First-principles data

PET-OMAD-S (machine-learned potential) predicts that ScTi3N4 [Pm-3m, No. 221] (biaxially strained by +1% in the (001) plane) has a volume per atom of 9.8 A^3/atom.